Formula; Symmetry; Case; Theory; Remark; Result
niobium monophosphide (NbP); I4₁md, no. 109; free-standing (112) nanofilm (thickness 0.44 nm), asymmetric slab of 4 atomic layers, Nb-terminated top surface, T = 300 K, transport along [11̄0]; RPBE on rescaled r2SCAN geometries; "not checked against measurements; gapped, so only thermal carriers conduct and the value is very unsure"; "ballistic-limit G/W 0.249 G₀/nm; Sharvin conductance per unit cross section GSh/A 0.0439 ×10¹⁵ S/m²; (G_bal/A)/(G_bal/A)_bulk 0.641; electrical conductivity normalized to the bulk value for the same constant relaxation time 0.254"
the reaction Al(CH3)2Cl* + TiBr4* → Al(CH3)2BrCl* + TiBr3* on Al-terminated γ-TiAl(110); -; -; rev-vdW-DF2; "this method missed its lab check; the program warned about an electronic state; close to its periodic image, so may depend on the cell's size; only an estimate, as no saddle converged; further bonds break past the saddle"; activation barrier from reactants adsorbed at infinite separation 1.00 eV
gaseous SiCl3(NH3); -; name: amminetrichlorosilicon; ωB97M-V without VV10//ωB97X-D3(BJ); not checked against measurements; mean static electronic polarisability 13.0 Å^3
solid C5H10Si (SMILES C#C[Si](C)(C)C); -; molecular crystal, space group P21, 6 formula units per primitive cell; r2SCAN+rVV10//rev-vdW-DF2; "the same calculation in rev-vdW-DF2 missed its lab check on differences between like compounds; melting and decomposition are ignored"; "decimal logarithm of the saturated vapour pressure in Pa at -100 °C -0.7; decimal logarithm of the saturated vapour pressure in Pa at -50 °C 2.6; decimal logarithm of the saturated vapour pressure in Pa at 0 °C 4.6; decimal logarithm of the saturated vapour pressure in Pa at 25 °C 5.4; sublimation temperature at 1 Torr vapor pressure 215 K"
Sc-doped wurtzite AlN with Sc on 25% of cation sites; -; (0001) epitaxial film, biaxial strain of 0%, alloy modelled by one Al₃₆Sc₁₂N₄₈ SQS, spatially uniform P reversal passing through hexagonal BN-like layers; PBEsol; not checked against measurements; "energy barrier for polarization reversal 240.2 meV per formula unit; relative energy of the reversed state (initial state = 0, dopants not redistributed) 3.4 meV per formula unit"
hafnium monosilicide (HfSi); Pnma, no. 62; Hf on the Si site; r2SCAN + dilute-defect thermodynamics; not checked against measurements; "effective formation energy at 300 °C in the stoichiometric crystal 5.24 eV; Arrhenius formation energy at 300 °C in Hf-rich material (0.2 at.% excess Hf) 0.72 eV; Arrhenius formation energy at 300 °C in Si-rich material (0.2 at.% excess Si) 8.69 eV"
pristine (111) facet of Au; -; ordered monolayer of the phosphonic acid C18H39O3P (R-PO(OH)2 → RPO3H* + ½ H2, R = octadecyl); rev-vdW-DF2; "this kind of calculation missed its lab check; without the herringbone reconstruction"; surface coverage that minimizes the energy per molecule (out of 3.43, 3.92 and 4.58) 4.58 molecules/nm²
gas-phase dissociation GaMe3(OMe2) → GaMe3 + Me2O; -; -; r2SCAN-D4//ωB97X-D3(BJ); not checked against measurements; 0 K bond dissociation energy 0.54 eV